Simulation summary

Ti<sub>3</sub>Mo<sub>4</sub>RuN<sub>8</sub> in Cm, neutral Mo monovacancy (site 3 of 4), 32-atom cell by r2SCAN -> D(E) averaged from about 0.4 eV below to about 0.4 eV above E<sub>F</sub> 0.338 states/eV per atom
Sn<sub>4</sub>PtS<sub>9</sub>Se in Cm, Pb substituting for Sn (site 4 of 4), 12.5% Pb by DD-RSH-CAM -> theoretical max. energy gap near E<sub>F</sub> 1.696 eV, theoretical E<sub>gap</sub> (HOMO-LUMO) 1.696 eV
Cs<sub>2</sub>TaF<sub>2</sub>Br<sub>4</sub> in C2/m, (110) surface, 12.2 Å film by PBEsol -> electron work function 3.35 eV
Sc<sub>3</sub>NiCu<sub>2</sub> in Cmmm by r2SCAN -> V/N 16.5 Å3/atom
Ta<sub>3</sub>C<sub>2</sub> in R-3m, Zr substituting for Ta (6-fold site), 1 in 21 by r2SCAN -> D(E) averaged from about 0.4 eV below to about 0.4 eV above E<sub>F</sub> 0.301 states/eV per atom
PtCu<sub>2</sub>Al in I-4m2, (100) surface, 3.7 Å film by r2SCAN+SOC (remark: doubtful) -> D(E) averaged from about 0.2 eV below to about 0.2 eV above E<sub>F</sub> 0.425 states/eV per atom
Y4RuCu3 in P4/mmm, (110) surface, 7.2 Å film by HSE06 (remark: doubtful: it includes the strain energy of another functional's geometry) -> surface formation energy 1.27 J m⁻²
Ba2TiMnSe6 in P-3m1, (10-10) surface, 12.0 Å film by HSE06 (remark: not the ground state; doubtful) -> electron affinity χ 4.08 eV
La<sub>3</sub>Bi<sub>2</sub>Te in P-3m1 by HSE06 -> D(E) averaged from about 0.4 eV below to about 0.4 eV above E<sub>F</sub> 0.318 states/eV per atom
Sn<sub>3</sub>Ge<sub>7</sub>Si<sub>2</sub> in P3m1, neutral Ge-on-Sn antisite (next to 1 Ge and 3 Sn), 36-atom cell by r2SCAN (remark: doubtful) -> D(E) averaged from about 0.4 eV below to about 0.4 eV above E<sub>F</sub> 0.113 states/eV per atom
Sc<sub>2</sub>InN in P6<sub>3</sub>/mmc, (10-10) surface, 14.0 Å film by BEEF-vdW (remark: doubtful: it includes the strain energy of another functional's geometry) -> surface formation energy 1.58 J m⁻²
LaZrNi2Ge2 in P-3m1, (11-20) surface, 8.3 Å film by vdW-DF-C09 (remark: doubtful: it includes the strain energy of another functional's geometry) -> surface formation energy 1.95 J m⁻²
WPt<sub>4</sub> in I4/m by EAM (force field) -> C<sub>44</sub> 52.92 GPa, Poisson's ratio (Hill) 0.420, longitudinal acoustic velocity (polycrystalline average) 3.648 km s⁻¹, aggregate shear-wave velocity V<sub>S</sub> 1.353 km s⁻¹, Debye temperature from elastic constants 182.8 K
Co<sub>5</sub>Al in P-62m, (10-10) surface, 11.2 Å film by r2SCAN -> D(E) averaged from about 0.2 eV below to about 0.2 eV above E<sub>F</sub> 0.781 states/eV per atom, spin polarization P close to the Fermi level -59.63 %, max. atomic spin moment m<sub>s</sub> 1.953 μB
LaRhP in I4<sub>1</sub>md by r2SCAN -> cell parameter a 4.144 Å, c lattice constant 14.36 Å, ρ 7.346 g cm⁻³, average nearest-neighbor distance 2.633 Å, smallest interatomic separation 2.390 Å [expt.: a = 4.185 Å]
W<sub>2</sub>MoGe<sub>3</sub>Si<sub>3</sub> in I4mm, (110) surface, 6.9 Å film by r2SCAN -> electron work function 4.33 eV
Ir<sub>3</sub>Rh<sub>3</sub>Pt in R-3 by BEEF-vdW -> D(E) averaged from about 0.4 eV below to about 0.4 eV above E<sub>F</sub> 1.235 states/eV per atom
disodium cyanamide in C2/m by PBEsol -> G<sub>VRH</sub> 21.43 GPa, isotropic Young's modulus in the Voigt–Reuss–Hill (VRH) scheme 55.27 GPa, Poisson's ratio (Hill) 0.290, longitudinal acoustic velocity (polycrystalline average) 5.707 km s⁻¹, aggregate shear-wave velocity V<sub>S</sub> 3.105 km s⁻¹, Debye temperature from elastic constants 440.2 K
gallium(III) sulfide in I4<sub>1</sub>md, Co substituting for Ga, 1 in 16 by HSE06 -> theoretical max. energy gap near E<sub>F</sub> 1.946 eV, theoretical E<sub>gap</sub> (HOMO-LUMO) 0.734 eV, net magnetic moment of the simulation cell (spin only) 2 μB, max. atomic spin moment m<sub>s</sub> 2.309 μB [expt.: undoped Ga2S3 (Cc): band gap 3.2 eV]
Ti<sub>4</sub>SiC<sub>2</sub>As in P-6m2, (11-20) surface, 7.7 Å film by r2SCAN -> surface formation energy 2.19 J m⁻²
Ge<sub>5</sub>Si<sub>2</sub>C<sub>9</sub> in P1 by GFN1-xTB (tight binding) (remark: doubtful: it relaxed to a cell whose proportions differ from the given one's by over 8%) -> D(E) averaged from about 0.4 eV below to about 0.4 eV above E<sub>F</sub> 0.206 states/eV per atom
Ga<sub>3</sub>Al<sub>2</sub>As<sub>3</sub>Sb<sub>2</sub> in Cm, Si substituting for As (next to 1 Al and 3 Ga), 1 in 9 by HSE06 (remark: doubtful: it includes the strain energy of another functional's geometry) -> energy of substitution 1.81 eV
TiFe<sub>2</sub>Rh, (110) surface slab, about 8 Å thick by MS-B86bl (remark: doubtful) -> D(E) averaged from about 0.2 eV below to about 0.2 eV above E<sub>F</sub> 0.680 states/eV per atom, spin polarization P close to the Fermi level -21.31 %, max. atomic spin moment m<sub>s</sub> 3.039 μB
PbTi3O7 in P21/m by evGW0@PBEsol -> strong-absorption onset (α = 10 μm⁻¹) 5.349 eV, power reflection coefficient at 589 nm 14.72 %, real refractive index (589 nm) 2.245, extinction coefficient κ (λ = 589 nm) 0.000, real refractive index (193 nm) 3.088, extinction coefficient κ (λ = 193 nm) 1.324
CoCu7 in P21/m, (010) surface, 6.2 Å film by r2SCAN (remark: doubtful: the result may have an error that comes from the set-up or the analysis) -> max. atomic spin moment m<sub>s</sub> 2.029 μB
CsInBiH in P3m1, (11-20) surface, 4.8 Å film by AM05 -> electron affinity χ 2.22 eV
gallium phosphide in P4<sub>2</sub>/mnm, (001) surface, 3.8 Å film by PBEsol+D3 -> ionization potential 5.80 eV [expt.: GaP (F-43m): ionisation energy 5.86 eV]
UCoO4 in Imma, Cr substituting for Co, 1 in 4 by LDA+U -> net magnetic moment of the simulation cell (spin only) 13 μB, max. atomic spin moment m<sub>s</sub> 2.401 μB
MgScRhPd, (110) film, about 11 Å thick, with Cd for the outermost Mg by v2-sregTM -> D(E) averaged from about 0.2 eV below to about 0.2 eV above E<sub>F</sub> 0.422 states/eV per atom
Cd<sub>2</sub>Zn<sub>6</sub>S<sub>5</sub>Te<sub>3</sub> in P3m1 by r2SCAN+D3(BJ) -> theoretical E<sub>gap</sub> (HOMO-LUMO) 0.168 eV
fcc iridium in Fm-3m by r2SCAN -> D(E) averaged from about 0.4 eV below to about 0.4 eV above E<sub>F</sub> 0.857 states/eV per atom
FeRhNi<sub>2</sub> in I4/mmm, (100) surface, 7.1 Å film by r2SCAN -> D(E) averaged from about 0.2 eV below to about 0.2 eV above E<sub>F</sub> 0.673 states/eV per atom, spin polarization P close to the Fermi level -51.25 %, max. atomic spin moment m<sub>s</sub> 3.362 μB